First-principles data

SrCaNi2Sn2Ge4 (Amm2), 1 + 1 superlattice / r2SCAN / mean density of states in a window of roughly ±0.4 eV centred on E_F: 0.348 states/eV per atom
cubic CoMnPbZr (#216) / LDA (remark: not the ground state) / mean density of states in a window of roughly ±0.4 eV centred on E_F: 1.283 states/eV per atom / near-E_F spin polarization: -45.59 % / highest spin moment of any atom: 2.625 μB
orthorhombic MoPtSi (#62) / PET-MAD-S 1.6 (machine-learned potential) / polycrystalline shear modulus in the Voigt-Reuss-Hill approximation: 84.27 GPa / VRH Young's modulus: 226.1 GPa / highest Gamma-point phonon wavenumber of the calculated cell: 461.3 cm-1 / Poisson's ratio (Voigt–Reuss–Hill average): 0.342 / aggregate compressional wave velocity V_P: 5.324 km s⁻¹ / isotropic aggregate V_S: 2.612 km s⁻¹
wolframite-type MnMoO4 (P2/c) / AK13 / highest spin moment of any atom: 4.504 μB